We ran transition-state theory on optB88-vdW//r2SCAN+rVV10 (no better than guessing on published processes) on the initial uptake of dichlorobis(cyclopentadienyl)hafnium with no inhibitor on amorphous MoO₃ surface (4.1 OH nm⁻²) representing the native oxide on Mo relative to the amorphous SiO₂ surface (4.1 OH nm⁻²) (precursor pressure at the surface 10 Pa) (remark: r2SCAN+rVV10 missed its lab check on sticking probabilities; first steps on ideal surfaces, not a film's selectivity; one patch of a glass that a learned potential made; the reference surface relaxed to a lower form; the slab has a lower form; this approach missed its lab check on selectivity; uptake on SiO2 may be too low; uptake on oxidised Mo is rough) and found that its lg of the uptake rate on surface-oxidised Mo relative to that on SiO₂, at 250 °C is 2.2 and its lg of the uptake rate on surface-oxidised Mo relative to that on SiO₂, at 350 °C is 3.0.